DFT results

Compound & Space group & System & Functional & Theoretical band-gap energy [eV] & lab value \\
\hline
BiF3 & Pm-3m & - & GW (G0W0@PBE) & 4.90 & - \\
Zr$_{2}$MoN$_{3}$ & No. 164 & uniaxial [0001] strain of -1.6% & PBE & 0.00 & - \\
Sr2CrN3 & P-1 & - & r2SCAN & 0.92 & - \\
ZrTiS$_{2}$Se$_{2}$ & No. 156 & -2% biaxial strain parallel to (0001) & LDA & 0.00 & - \\
Cs$_{2}$AgScCl$_{6}$ & No. 225 & - & PBE & 3.29 & - \\
SnSi$_{5}$Ge$_{6}$ & No. 5 & under uniaxial strain of +3% in the [010] direction, other dimensions fixed & PBEsol & 0.31 & - \\
RbO$_{4}$I & No. 216 & at 1.5 gigapascals & PBE0 & 4.48 & - \\
NaTaO$_{3}$ (sodium tantalate) & No. 148 & - & HSE06@PBE & 6.60 & NaTaO3 (perovskite, Pnma): band gap = 4.0 eV (approximate) \\